{"formula": "gas-phase reaction Zr(tBu)(NMe2)3 → Zr(NMe2)3 + tBu", "xc": "a collision-limit estimate on ωB97M-V//PBE0-D3(BJ)", "remark": "not checked against measurements", "log10 of an upper bound on the high-pressure rate constant in s⁻¹ (200 °C)": -8.6, "log10 of an upper bound on the high-pressure rate constant in s⁻¹ (300 °C)": -3.6, "log10 of an upper bound on the high-pressure rate constant in s⁻¹ (400 °C)": 0.0}
{"formula": "a random zinc-blende Ga0.5Al0.5Sb alloy", "xc": "r2SCAN", "mean Bader charge of Al [e]": 1.83, "mean Bader charge of Ga [e]": 0.39, "mean Bader charge of Sb [e]": -1.11}
{"formula": "m-ZrO2(-111) hydroxylated with 4.5 bridging OH nm⁻²", "case": "reaction MoOCl4 → MoOCl3* + Cl*, in-plane cell area 1.33 nm²", "xc": "r2SCAN+rVV10", "remark": "not checked against measurements; other bonds change too", "reaction energy (from the separated reactants to the adsorbed products) [eV]": -2.43}
{"formula": "ligand substitution in water (C4H2O4²⁻ + [Al(H2O)6]³⁺ ⇌ [Al(C4H2O4)(H2O)4]⁺ + 2 H2O)", "case": "ligand, in any protonation state: maleate", "xc": "PBE0-D3(BJ)/SMD//B3LYP-D4 with no outer waters", "remark": "the same calculation in ωB97M-V/SMD missed its lab check; the method's mean absolute error on like measurements is 8.8 log units", "log10 of the binding constant at 25 °C": 21.8}
{"formula": "amorphous InGaZnO4 generated with a cooling rate of 270 K/ps", "case": "In atom (bonded to 5 O at 2.02 to 2.23 Å), quenched structure 6, no defects", "xc": "LAK on r2SCAN geometries", "remark": "such values missed their lab check, which had only other elements; a learned potential made the glass", "quadrupole coupling C_Q of ¹¹⁵In [MHz]": -281}
{"formula": "aqueous acid–base equilibrium [Sn(HO2)(OH)3(H2O)2] ⇌ H⁺ + [Sn(HO2)(OH)4(H2O)]⁻", "case": "ligand, in any protonation state: peroxide", "xc": "r2SCAN-D4/SMD//B3LYP-D4 with no outer waters and a literature proton hydration energy", "remark": "the same calculation in ωB97M-V/SMD missed its lab check; the method's mean absolute error on like measurements is 4.0 log units", "pKa at 25 °C": 4.3}
{"formula": "bare RuAl(110)", "case": "N atom (in C2H7NSi; bonded to 2 C and Si, and to Al of the surface) of reacted SiH3(NMe2) (split into C2H7NSi (on Al and Ru) and 2 × H (on Ru)), coverage 1.00 per nm²", "xc": "RPBE ΔSCF on r2SCAN+rVV10 geometries", "remark": "not checked against measurements; other products may be lower", "core-level N 1s binding-energy shift (relative to N bonded to 2 C and Si in gaseous SiH3(NMe2), after adding the adsorbate-free surface's work function) [eV]": -1.22}
{"formula": "cubic AlSb", "case": "oxygen interstitial", "xc": "DD-RSH-CAM", "distance from the O atom to its nearest neighbour, Al (charge 0) [Å]": 1.69, "distance from the O atom to its nearest neighbour, Al (charge -1) [Å]": 1.80, "distance from the O atom to its nearest neighbour, Al (charge -2) [Å]": 1.84}
{"formula": "wurtzite Zn0.67Mg0.33O doped with 16.7% Be on the cation sites", "case": "zero pressure, one Zn24Mg16Be8O48 SQS", "xc": "HSE06 on r2SCAN+rVV10 geometries", "remark": "this method missed its lab check", "calculated band gap (counting any defect levels) [eV]": 3.85}
{"formula": "the gas-phase reaction Zr(NMe2)3(O2CH) → Zr(NMe2)3 + O2CH", "xc": "ωB97M-V//PBE0-D3(BJ)", "remark": "not checked against measurements; the functionals disagree widely", "bond dissociation enthalpy at 298 K [kJ/mol]": 558.0, "Gibbs energy of reaction at 298 K and 1 bar [kJ/mol]": 506, "Gibbs energy of reaction at 500 K and 1 bar [kJ/mol]": 469, "Gibbs energy of reaction at 700 K and 1 bar [kJ/mol]": 432}
{"formula": "amorphous In-Ga-Zn oxide (In:Ga:Zn = 1:1:4)", "case": "Zn atom (bonded to 4 O at 1.94 to 2.07 Å), defect-free, quenched sample 1", "xc": "HSE06 on r2SCAN geometries", "remark": "such values missed their lab check; a learned potential made the glass", "quadrupole coupling C_Q of ⁶⁷Zn [MHz]": -22.6}
{"formula": "the 180° domain wall on (11-20) in wurtzite Al0.917Mg0.042Ti0.042N", "case": "the armchair inversion boundary, one random arrangement of 240 sites", "xc": "HSE06 on r2SCAN+rVV10 geometries", "remark": "not checked against measurements", "wall energy [mJ/m²]": 268, "mean barrier for the wall to move one step, held flat [mJ/m²]": 286}